Simulation summary

We ran DFT-LDA on cubic V6GaIr in Pm-3 ((1,1) superlattice) (remark: doubtful: it includes the strain energy of another functional's geometry) and found that its formation energy is -0.38 eV/atom.
We ran SevenNet-0 (machine-learned potential) on orthorhombic Pt10CdIn in Cmmm ((1,1) superlattice) and found that its formation energy is -0.14 eV/atom.
We ran SCAN+rVV10 on orthorhombic silver(II) fluoride in Immm (remark: doubtful: it includes the strain energy of another functional's geometry) and found that its formation energy is -1.26 eV/atom. In the lab, AgF2 (Pbca) shows a formation enthalpy of -370 kJ/mol (298 K).
When rhombohedral Pt2CoNi2Al3 in R3m is calculated with r2SCAN meta-GGA (remark: doubtful: it includes the strain energy of another functional's geometry), the formation energy is -0.63 eV/atom.
When orthorhombic BaAu2AlGa in Pmm2 ((1,1) superlattice) is calculated with WC, the formation energy is -0.61 eV/atom.
When monoclinic BaLiAgGa in P2_1/m ((2,2) superlattice) is calculated with r2SCAN meta-GGA, the formation energy is -0.30 eV/atom.
When hexagonal EuAgAs in P6_3/mmc is calculated with DFT (PBEsol), the formation energy is -0.82 eV/atom.
When monoclinic NiSnBiSb in Pm ((1,1) superlattice) is calculated with HSE06 hybrid DFT (remark: doubtful: it includes the strain energy of another functional's geometry), the formation energy is 0.18 eV/atom.